Computed values

- WSi2 [I4/mmm], free-standing 0.77 nm diameter [001] nanowire, 27 atoms per repeat, as W9Si18: DFT (r2SCAN) fractional coordination loss 1 − ⟨Z⟩/Z_bulk of the ideal cut (neighbors within 3.13 Å) 27 %, fraction of atoms with CN < CN_bulk in the ideal bulk-truncated structure 89 %